At the r2SCAN+rVV10 level, a single W adatom on Cu(111) with a quarter monolayer of I (remark: the adatom is metastable, as it's lower once it enters or rearranges the surface; functionals disagree on its spin; the added element's arrangement is assumed) shows a distance to the closest Cu atom at the energetically most favorable site of 2.62 Å, a vertical distance above the outermost atom of the clean surface, at the minimum-energy site of -0.13 Å, a QTAIM (Bader) charge at the minimum-energy site of 0.87 e and an adatom spin moment magnitude (Hirshfeld) at the preferred adsorption site of 2.17 μB.